{"compound": "Y2GeAs(010) surface", "space_group": "Cmcm", "system": "11.1 Å film", "method": "r2SCAN", "density of states within about 0.2 eV of the Fermi energy [states/eV per atom]": 0.392}
{"compound": "CoNiCu3(11-20) surface", "space_group": "R3m", "system": "7.4 Å film", "method": "SOGGA", "density of states within about 0.2 eV of the Fermi energy [states/eV per atom]": 0.910, "spin polarisation in the vicinity of the Fermi level [%]": -53.20, "max. atomic spin moment m_s [Bohr magnetons]": 1.809}
{"compound": "NbAu4", "space_group": "R-3m", "system": "(10-11) surface, 10.0 Å film", "method": "r2SCAN", "density of states within about 0.2 eV of the Fermi energy [states/eV per atom]": 0.390}
{"compound": "InGa3PSb3", "space_group": "P1", "method": "PBEsol", "remark": "doubtful: it relaxed to a cell whose proportions differ from the given one's by over 8%", "density of states within about 0.2 eV of the Fermi energy [states/eV per atom]": 0.049, "isotropic shear modulus μ (Hill approximation) [GPa]": 29.41, "E_VRH [GPa]": 74.55, "VRH Poisson's ratio": 0.267, "Vickers hardness (empirical model) [GPa]": 4.441, "longitudinal sound velocity v_l (polycrystalline) [km/s]": 4.143}
{"compound": "Sc3Ru2Co", "space_group": "P4/mmm", "method": "PBEsol", "density of states within about 0.2 eV of the Fermi energy [states/eV per atom]": 0.728, "isotropic shear modulus μ (Hill approximation) [GPa]": 63.39, "E_VRH [GPa]": 166.3, "elastic tensor component C11 [GPa]": 263.6, "elastic tensor component C12 [GPa]": 87.26, "elastic tensor component C13 [GPa]": 91.97}
{"compound": "La3PdSn3Ge2(10-10) surface", "space_group": "P-62m", "system": "13.2 Å film", "method": "HSE06", "remark": "doubtful: the cells may differ in a second way, such as a distortion that only some of them made, so their differences needn't come from the stated change", "density of states within about 0.2 eV of the Fermi energy [states/eV per atom]": 0.381}
{"compound": "Pt2Pd7(11-20) surface", "space_group": "P-31m", "system": "7.1 Å film", "method": "r2SCAN", "density of states within about 0.2 eV of the Fermi energy [states/eV per atom]": 1.919}
{"compound": "HfSeTe", "space_group": "P-3m1", "system": "2D slab, 5 layers", "method": "rev-vdW-DF2", "density of states within about 0.2 eV of the Fermi energy [states/eV per atom]": 0.218}
{"compound": "Fe2NiGa", "space_group": "I4/mmm", "system": "(100) surface, 6.9 Å film", "method": "PBEsol", "density of states within about 0.2 eV of the Fermi energy [states/eV per atom]": 0.956, "spin polarisation in the vicinity of the Fermi level [%]": -47.06, "max. atomic spin moment m_s [Bohr magnetons]": 2.638}
{"compound": "RhPd4Ni4(110) surface", "space_group": "I4/mmm", "system": "11.2 Å film", "method": "r2SCAN+rVV10", "density of states within about 0.2 eV of the Fermi energy [states/eV per atom]": 1.003, "max. atomic spin moment m_s [Bohr magnetons]": 1.084}
{"compound": "CaCo2Sn2(101) surface", "space_group": "I4/mmm", "system": "7.8 Å film", "method": "BEEF-vdW", "density of states within about 0.2 eV of the Fermi energy [states/eV per atom]": 0.725}
{"compound": "La5Ag4(010) surface", "space_group": "C2/m", "system": "8.0 Å film", "method": "vdW-DF-cx", "density of states within about 0.2 eV of the Fermi energy [states/eV per atom]": 1.185}
{"compound": "HfIrGe(11-20) surface", "space_group": "P63mc", "system": "10.6 Å film", "method": "optB88-vdW", "remark": "doubtful: the cells may differ in a second way, such as a distortion that only some of them made, so their differences needn't come from the stated change", "density of states within about 0.2 eV of the Fermi energy [states/eV per atom]": 0.314}
{"compound": "Y2ZrP3(100) surface", "space_group": "I4/mmm", "system": "9.7 Å film", "method": "HSE06", "density of states within about 0.2 eV of the Fermi energy [states/eV per atom]": 0.203}
{"compound": "FeCo3", "space_group": "P-3m1", "system": "(10-10) surface, 10.6 Å film", "method": "HSE06", "density of states within about 0.2 eV of the Fermi energy [states/eV per atom]": 0.284, "spin polarisation in the vicinity of the Fermi level [%]": -29.75, "max. atomic spin moment m_s [Bohr magnetons]": 3.256}
{"compound": "LaNbPO(100) surface", "space_group": "P4/nmm", "system": "8.0 Å film", "method": "HSE06", "density of states within about 0.2 eV of the Fermi energy [states/eV per atom]": 0.430}